Simulation summary

1. beta-Ga2O3 (space group C2/m), Ca on Ga's site next to Zn on Ga's site, charge -1, spin 1/2, on the Ga site with 4 O at a mean 1.84 Å and the Ga site with 6 O at a mean 2.00 Å, about C1 symmetry, nucleus: Ca with 6 O at 2.18 to 2.32 Å, part of the defect, 2.24 Å from the atom with the most spin: PBEsol on HSE06 geometries (remark: the isotropic part lacks core polarization) A_iso(⁴³Ca) 2.52 MHz, anisotropic ⁴³Ca hyperfine constant b (A∥ = a + 2b) -0.12 MHz
2. α-Al2O3 (space group R-3c), Ca on Al's site, charge 0, spin 1/2, about C1 symmetry, nucleus: Ca with 6 O at 2.08 to 2.31 Å, part of the defect, 2.15 Å from the atom with the most spin: DD-PBE0 on HSE06 geometries (remark: the isotropic part lacks core polarization) A_iso(⁴³Ca) -12.5 MHz, anisotropic ⁴³Ca hyperfine constant b (A∥ = a + 2b) -3.72 MHz
3. AlN, Li_{Al}-Ca_{Al} associate, charge 0, spin 1/2, about C1 symmetry, nucleus: Ca with 5 N at 2.21 to 2.89 Å, part of the defect, 2.48 Å from the atom with the most spin: PBEsol on HSE06 geometries (remark: the isotropic part lacks core polarization) A_iso(⁴³Ca) -4.14 MHz, anisotropic ⁴³Ca hyperfine constant b (A∥ = a + 2b) -1.65 MHz